Simulation summary

| Formula | Space group | System | Method | Result |
|---|---|---|---|---|
| orthorhombic ordered PbSe0.75Te0.25 | Cmmm | neutral selenium vacancy (V_Se) (site 2 of 2), relative to the pure elements, supercell of 32 atoms | optB88-vdW | defect formation enthalpy ΔH_f 2.44 eV |
| trigonal IrRhCoCu | P3m1 | nickel substituting for cobalt (Ni_Co), 1 in every 9 substituted | GGA-PBEsol | cell length a 2.644 Å; c 8.367 Å; doped-site bond distance d_avg, averaged over the 12 nearest neighbours 2.599 Å; relative change in mean atomic volume 0.046 % |